{"formula": "gaseous SnEt2Cl2", "case": "name: dichlorodiethyltin", "xc": "binary-encounter-Bethe (BEB) theory on Hartree-Fock orbitals with an ωB97M-V threshold", "remark": "not checked against measurements", "total cross section for ionization by electron impact at 10 eV [Å²]": 0.0202, "total cross section for ionization by electron impact at 12 eV [Å²]": 0.362, "total cross section for ionization by electron impact at 15 eV [Å²]": 2.38, "total cross section for ionization by electron impact at 20 eV [Å²]": 7.23, "total cross section for ionization by electron impact at 30 eV [Å²]": 14.0, "total cross section for ionization by electron impact at 50 eV [Å²]": 19.5}
{"formula": "gaseous ReF2", "case": "name: rhenium difluoride", "xc": "binary-encounter-Bethe (BEB) theory on Hartree-Fock orbitals with an ωB97M-V threshold", "remark": "not checked against measurements; Hartree-Fock's electronic state may differ from DFT's", "total cross section for ionization by electron impact at 10 eV [Å²]": 0.00790, "total cross section for ionization by electron impact at 12 eV [Å²]": 0.171, "total cross section for ionization by electron impact at 15 eV [Å²]": 0.601, "total cross section for ionization by electron impact at 20 eV [Å²]": 1.80, "total cross section for ionization by electron impact at 30 eV [Å²]": 3.86, "total cross section for ionization by electron impact at 50 eV [Å²]": 5.74}
{"formula": "gaseous SiFI", "case": "name: fluoroiodosilylene", "xc": "binary-encounter-Bethe (BEB) theory on Hartree-Fock orbitals with an ωB97M-V threshold", "remark": "not checked against measurements", "total cross section for ionization by electron impact at 10 eV [Å²]": 0.0805, "total cross section for ionization by electron impact at 12 eV [Å²]": 0.982, "total cross section for ionization by electron impact at 15 eV [Å²]": 2.54, "total cross section for ionization by electron impact at 20 eV [Å²]": 4.69, "total cross section for ionization by electron impact at 30 eV [Å²]": 7.31, "total cross section for ionization by electron impact at 50 eV [Å²]": 8.96}
{"formula": "gaseous SiCl3(NHtBu)", "case": "name: (tert-butylamino)trichlorosilane", "xc": "binary-encounter-Bethe (BEB) theory on Hartree-Fock orbitals with an ωB97M-V threshold", "remark": "not checked against measurements", "total cross section for ionization by electron impact at 10 eV [Å²]": 0.0674, "total cross section for ionization by electron impact at 12 eV [Å²]": 0.331, "total cross section for ionization by electron impact at 15 eV [Å²]": 1.99, "total cross section for ionization by electron impact at 20 eV [Å²]": 7.28, "total cross section for ionization by electron impact at 30 eV [Å²]": 15.2, "total cross section for ionization by electron impact at 50 eV [Å²]": 22.0}
{"formula": "gaseous NbOCl2", "case": "name: dichlorooxoniobium", "xc": "binary-encounter-Bethe (BEB) theory on Hartree-Fock orbitals with an ωB97M-V threshold", "remark": "not checked against measurements; Hartree-Fock's electronic state may differ from DFT's", "total cross section for ionization by electron impact at 10 eV [Å²]": 0.0656, "total cross section for ionization by electron impact at 12 eV [Å²]": 0.215, "total cross section for ionization by electron impact at 15 eV [Å²]": 1.04, "total cross section for ionization by electron impact at 20 eV [Å²]": 3.71, "total cross section for ionization by electron impact at 30 eV [Å²]": 7.24, "total cross section for ionization by electron impact at 50 eV [Å²]": 10.2}
{"formula": "gaseous HfBr2", "case": "name: hafnium dibromide", "xc": "binary-encounter-Bethe (BEB) theory on Hartree-Fock orbitals with an ωB97M-V threshold", "remark": "not checked against measurements; Hartree-Fock's electronic state may differ from DFT's; spin-contaminated", "total cross section for ionization by electron impact at 10 eV [Å²]": 0.489, "total cross section for ionization by electron impact at 12 eV [Å²]": 1.13, "total cross section for ionization by electron impact at 15 eV [Å²]": 3.60, "total cross section for ionization by electron impact at 20 eV [Å²]": 6.99, "total cross section for ionization by electron impact at 30 eV [Å²]": 10.6, "total cross section for ionization by electron impact at 50 eV [Å²]": 12.7}
{"formula": "gaseous SiF(NMe2)3", "case": "name: tris(dimethylamino)fluorosilane", "xc": "binary-encounter-Bethe (BEB) theory on Hartree-Fock orbitals with an ωB97M-V threshold", "remark": "not checked against measurements", "total cross section for ionization by electron impact at 10 eV [Å²]": 0.825, "total cross section for ionization by electron impact at 12 eV [Å²]": 1.83, "total cross section for ionization by electron impact at 15 eV [Å²]": 3.56, "total cross section for ionization by electron impact at 20 eV [Å²]": 8.65, "total cross section for ionization by electron impact at 30 eV [Å²]": 17.1, "total cross section for ionization by electron impact at 50 eV [Å²]": 24.6}
{"formula": "gaseous AlCl(PH3)", "case": "name: chloro(phosphine)aluminium", "xc": "binary-encounter-Bethe (BEB) theory on Hartree-Fock orbitals with an ωB97M-V threshold", "remark": "not checked against measurements", "total cross section for ionization by electron impact at 10 eV [Å²]": 0.536, "total cross section for ionization by electron impact at 12 eV [Å²]": 1.30, "total cross section for ionization by electron impact at 15 eV [Å²]": 3.04, "total cross section for ionization by electron impact at 20 eV [Å²]": 6.14, "total cross section for ionization by electron impact at 30 eV [Å²]": 9.60, "total cross section for ionization by electron impact at 50 eV [Å²]": 11.7}
{"formula": "gaseous NiCl", "case": "name: nickel monochloride", "xc": "binary-encounter-Bethe (BEB) theory on Hartree-Fock orbitals with an ωB97M-V threshold", "remark": "not checked against measurements; its ionization threshold is unsure; Hartree-Fock's electronic state may differ from DFT's; an electronic state is unsure", "total cross section for ionization by electron impact at 10 eV [Å²]": 0.188, "total cross section for ionization by electron impact at 12 eV [Å²]": 0.775, "total cross section for ionization by electron impact at 15 eV [Å²]": 1.89, "total cross section for ionization by electron impact at 20 eV [Å²]": 3.50, "total cross section for ionization by electron impact at 30 eV [Å²]": 5.46, "total cross section for ionization by electron impact at 50 eV [Å²]": 7.06}
{"formula": "gaseous SiMeBr2", "case": "name: dibromo(methyl)silicon", "xc": "binary-encounter-Bethe (BEB) theory on Hartree-Fock orbitals with an ωB97M-V threshold", "remark": "not checked against measurements", "total cross section for ionization by electron impact at 10 eV [Å²]": 0.275, "total cross section for ionization by electron impact at 12 eV [Å²]": 0.740, "total cross section for ionization by electron impact at 15 eV [Å²]": 2.68, "total cross section for ionization by electron impact at 20 eV [Å²]": 6.13, "total cross section for ionization by electron impact at 30 eV [Å²]": 10.5, "total cross section for ionization by electron impact at 50 eV [Å²]": 13.5}
{"formula": "gaseous BBr3(OMe2)", "case": "name: tribromo(dimethyl ether)boron", "xc": "binary-encounter-Bethe (BEB) theory on Hartree-Fock orbitals with an ωB97M-V threshold", "remark": "not checked against measurements", "total cross section for ionization by electron impact at 10 eV [Å²]": 0.0952, "total cross section for ionization by electron impact at 12 eV [Å²]": 1.20, "total cross section for ionization by electron impact at 15 eV [Å²]": 3.98, "total cross section for ionization by electron impact at 20 eV [Å²]": 8.61, "total cross section for ionization by electron impact at 30 eV [Å²]": 14.9, "total cross section for ionization by electron impact at 50 eV [Å²]": 19.7}
{"formula": "gaseous TeCl(NH2)", "case": "name: amidochlorotellurium", "xc": "binary-encounter-Bethe (BEB) theory on Hartree-Fock orbitals with an ωB97M-V threshold", "remark": "not checked against measurements", "total cross section for ionization by electron impact at 10 eV [Å²]": 0.399, "total cross section for ionization by electron impact at 12 eV [Å²]": 0.972, "total cross section for ionization by electron impact at 15 eV [Å²]": 2.48, "total cross section for ionization by electron impact at 20 eV [Å²]": 4.95, "total cross section for ionization by electron impact at 30 eV [Å²]": 8.08, "total cross section for ionization by electron impact at 50 eV [Å²]": 10.3}
{"formula": "gaseous CHCl2I", "case": "name: dichloroiodomethane", "xc": "binary-encounter-Bethe (BEB) theory on Hartree-Fock orbitals with an ωB97M-V threshold", "remark": "not checked against measurements", "total cross section for ionization by electron impact at 10 eV [Å²]": 0.0401, "total cross section for ionization by electron impact at 12 eV [Å²]": 0.723, "total cross section for ionization by electron impact at 15 eV [Å²]": 2.56, "total cross section for ionization by electron impact at 20 eV [Å²]": 5.70, "total cross section for ionization by electron impact at 30 eV [Å²]": 9.77, "total cross section for ionization by electron impact at 50 eV [Å²]": 12.8}
{"formula": "gaseous GaMe3(NMe3)", "case": "name: trimethyl(trimethylamine)gallium", "xc": "binary-encounter-Bethe (BEB) theory on Hartree-Fock orbitals with an ωB97M-V threshold", "remark": "not checked against measurements", "total cross section for ionization by electron impact at 10 eV [Å²]": 0.443, "total cross section for ionization by electron impact at 12 eV [Å²]": 1.21, "total cross section for ionization by electron impact at 15 eV [Å²]": 2.93, "total cross section for ionization by electron impact at 20 eV [Å²]": 7.84, "total cross section for ionization by electron impact at 30 eV [Å²]": 15.1, "total cross section for ionization by electron impact at 50 eV [Å²]": 21.3}
{"formula": "gaseous Hdmap", "case": "name: 1-dimethylamino-2-propanol", "xc": "binary-encounter-Bethe (BEB) theory on Hartree-Fock orbitals with an ωB97M-V threshold", "remark": "not checked against measurements", "total cross section for ionization by electron impact at 10 eV [Å²]": 0.184, "total cross section for ionization by electron impact at 12 eV [Å²]": 0.513, "total cross section for ionization by electron impact at 15 eV [Å²]": 1.49, "total cross section for ionization by electron impact at 20 eV [Å²]": 4.77, "total cross section for ionization by electron impact at 30 eV [Å²]": 10.3, "total cross section for ionization by electron impact at 50 eV [Å²]": 15.3}
{"formula": "gaseous SnCl3(NC4H8)", "case": "name: trichloro(pyrrolidino)tin", "xc": "binary-encounter-Bethe (BEB) theory on Hartree-Fock orbitals with an ωB97M-V threshold", "remark": "not checked against measurements", "total cross section for ionization by electron impact at 10 eV [Å²]": 0.164, "total cross section for ionization by electron impact at 12 eV [Å²]": 0.468, "total cross section for ionization by electron impact at 15 eV [Å²]": 2.40, "total cross section for ionization by electron impact at 20 eV [Å²]": 7.73, "total cross section for ionization by electron impact at 30 eV [Å²]": 15.5, "total cross section for ionization by electron impact at 50 eV [Å²]": 22.0}